Computed values

Compound & Symmetry & System & Functional & Remark & Magnetization M [μ_B/atom] \\
\hline
MnS₂ & P3̄m1, trigonal & +3.6% (0001) biaxial strain, out-of-plane dimension fixed & HSE06 & - & 1.00 \\
Mn₅FeAu₂N₂ & I4/mmm, tetragonal & - & PBEsol & - & 1.79 \\
TaMnIr₂ & Pmmm, orthorhombic & pressure: 8 GPa & r2SCAN & not the ground state & 0.09 \\
KCoF₃ & P4/mmm, tetragonal & - & r²SCAN+rVV10 & - & 0.00 \\
IrPtNiGa & P4/nmm, tetragonal & - & PBEsol & - & 0.24 \\
CrWB4 & P6/mmm & - & LDA & - & 0.15 \\
IrCo4Ag & P3m1 & - & PBEsol+SOC & - & 1.14 \\
NiGaPb₂O₆ & R3, rhombohedral & - & AM05 & - & 0.21 \\